Calculated properties

## CSe2 in Cmce
LDA results
remark: doubtful: it includes the strain energy of another functional's geometry
energy relative to the P42/mnm structure: -24.93 meV/atom